Calculated properties

Q: What does r2SCAN give for Sc4HfPd5 (P4/mmm)?
A: The density of states within about 0.2 eV of the Fermi level is 0.669 states/eV per atom.

Q: What does r2SCAN give for the Ag<sub>2</sub>Al<sub>2</sub>Cu (0001) surface (#166) (10.7 Å slab) (remark: doubtful)?
A: The density of states within about 0.2 eV of the Fermi level is 0.270 states/eV per atom.

Task: estimate the PBEsol result for CuO<sub>6</sub>RuSr<sub>2</sub> (#87).
Answer: density of states within about 0.2 eV of the Fermi level 0.570 states/eV per atom, spin polarisation near the Fermi level 67.09 %, shear modulus (Hill average) 51.81 GPa, Young's modulus (Hill average) 137.8 GPa, elastic constant C11 246.9 GPa and elastic constant C12 84.00 GPa

Task: estimate the LDA result for Al<sub>3</sub>AuRu<sub>2</sub> (#123).
Answer: density of states within about 0.2 eV of the Fermi level 0.241 states/eV per atom

Task: estimate the HSE06 result for the AlGa<sub>2</sub>Pt<sub>2</sub> (0001) surface (#164) (10.3 Å slab).
Answer: density of states within about 0.2 eV of the Fermi level 0.149 states/eV per atom

Task: estimate the r²SCAN+rVV10 result for the AlCo (11-20) surface (#156) (8.0 Å slab).
Answer: density of states within about 0.2 eV of the Fermi level 0.553 states/eV per atom, spin polarisation near the Fermi level -32.57 % and largest spin moment on one atom 1.849 μB

Task: estimate the MS-B86bl result for the (110) surface of In2SbTe (P4/mmm) (9.1 Å film).
Answer: density of states within about 0.2 eV of the Fermi level 0.363 states/eV per atom

Q: What does r2SCAN give for the (100) surface of In3Sn (I4/mmm) (9.4 Å film) (remark: doubtful)?
A: The density of states within about 0.2 eV of the Fermi level is 0.542 states/eV per atom.

Task: estimate the r2SCAN result for Al<sub>4</sub>BaPt<sub>4</sub> (#87).
Answer: density of states within about 0.2 eV of the Fermi level 0.328 states/eV per atom

Q: What does PBEsol give for the Ag<sub>5</sub>Al (11-20) surface (#164) (8.7 Å slab) (remark: doubtful)?
A: The density of states within about 0.2 eV of the Fermi level is 0.372 states/eV per atom.

Task: estimate the r2SCAN result for the (11-20) surface of TiIr2RhAl4 (R-3m) (6.4 Å film) (remark: not the ground state).
Answer: density of states within about 0.2 eV of the Fermi level 0.448 states/eV per atom, spin polarisation near the Fermi level 23.51 % and largest spin moment on one atom 0.981 μB

Q: What does optB88-vdW give for the AgAuSb (110) surface (#216) (9.1 Å slab) (remark: doubtful)?
A: The density of states within about 0.2 eV of the Fermi level is 0.406 states/eV per atom.

Q: What does LDA give for the BaCuGeSr (11-20) surface (#160) (4.3 Å slab)?
A: The density of states within about 0.2 eV of the Fermi level is 0.708 states/eV per atom.

Task: estimate the PBEsol result for the Ga<sub>4</sub>PtRu<sub>3</sub> (10-10) surface (#166) (4.9 Å slab).
Answer: density of states within about 0.2 eV of the Fermi level 1.081 states/eV per atom

Q: What does PBEsol give for the IrNdSi<sub>3</sub> (100) surface (#107) (8.4 Å slab)?
A: The density of states within about 0.2 eV of the Fermi level is 1.221 states/eV per atom, the spin polarisation near the Fermi level is 63.19 % and the largest spin moment on one atom is 3.280 μB.

Q: What does r2SCAN give for the (100) surface of Pd4Au4Ag (I4/mmm) (4.2 Å film) (remark: doubtful)?
A: The density of states within about 0.2 eV of the Fermi level is 0.823 states/eV per atom.